Simulation summary

Task: estimate the r2SCAN result for interstitial As at the Σ19 (331)[1-10] symmetric tilt grain boundary in diamond-cubic Si (most stable interstitial site, charge 0, one solute atom per 0.97 nm²) (remark: not checked against measurements).
Answer: segregation energy relative to an interstitial site in bulk Si (negative = favorable segregation) -2.00 eV